Crystal  Space group  System  Theory  Density of states within about 0.4 eV of the Fermi level [states/eV per atom]
Sc3NiZn2  C2/m  Fe substitutional on Ni, site fraction 1/4  HSE  0.499